DFT results

| Formula | Symmetry | Functional | Remark | Result |
|---|---|---|---|---|
| HfSiC2 | P63mc | TASK | - | direction-averaged hole mass m_h (harmonic mean) 0.532 m0 |
| AlV3O6 | R3 | DFT (PBEsol) | not the ground state | S-wave velocity of the polycrystalline material 3.436 km/s; θ_D^el 523.8 K |